Calculated properties

Q: What does DFT-HSE06 give for the (100) Pb3S2Se surface in Immm (slab thickness = 10.5 Å)?
A: The calculated smallest direct gap is 0.449 eV.

Task: estimate the N12 result for CaLa2Zn in Immm.
Answer: calculated band gap 0.00 eV